[RPBE] a Ge dangling bond (backed by two Si and one Ge) near the interface of SiO2 on relaxed Si0.25Ge0.75(001), 1.4 Å into the Si0.25Ge0.75 from interface 1, total charge 0, reaction: Ge• + HF → Ge-F + H (remark: one path at one site in one model; the released atom ends up bonded, not free; not checked against measurements): initial-state energy, EIS, with the lone neutral dangling bond and HF in the gas phase as the energy zero = 0.24 eV, apparent activation energy relative to the separated neutral dangling bond and gas-phase HF = 1.73 eV, ΔE(∞), reactants and products each at infinite separation = 1.67 eV